Calculated properties

[r2SCAN+rVV10] non-crystalline SiO2, one CH4 molecule, at the saddle point of the hop through one cell's limiting aperture, a ring window of 7 Si and 7 O atoms, centered 2.02 Å from the closest atom of the undeformed glass, nearest contact H–O 1.96 Å (remark: a learned potential made the glass): highest harmonic eigenfrequency of the guest with the glass immobilised = 3370 cm⁻¹, 2nd highest harmonic vibrational wavenumber of the guest in the rigid glass = 3250 cm⁻¹, 3rd highest harmonic vibrational wavenumber of the guest in the rigid glass = 3200 cm⁻¹, 4th highest harmonic frequency of the guest (host atoms fixed) = 3090 cm⁻¹, 5th highest harmonic frequency of the guest (host atoms fixed) = 1580 cm⁻¹, 6th highest harmonic frequency of the guest (host atoms fixed) = 1560 cm⁻¹